{"formula": "reduced-density amorphous InGaZnO4 (ρ = 5.53 g cm⁻³)", "case": "O atom (bonded to 2 In and 1 Ga; 2.03 Å from the defect) at interstitial H (charge -1; as a hydroxyl; nearest metals In at 2.6 Å, Ga at 2.6 Å, Ga at 3.1 Å, In at 3.3 Å and Ga at 3.4 Å)", "xc": "HSE06 on r2SCAN geometries", "remark": "such values missed their lab check; a learned potential made the glass; metals trap two of the electrons, and in HSE06 such forms are almost never as stable as charge +1", "¹⁷O NMR quadrupolar coupling parameter C_Q [MHz]": -3.36}